Calculations on Zn2SnGeO6 (R3) with PBE yield an elastic stiffness coefficient c33 of 262.6 GPa, an elastic stiffness coefficient c44 of 73.95 GPa, a Voigt-Reuss-Hill Poisson ratio ν_VRH of 0.301, a polycrystalline P-wave velocity of 6.705 km/s, a transverse elastic wave velocity in the polycrystal of 3.576 km/s and a θD from the mean sound velocity of 538.0 K.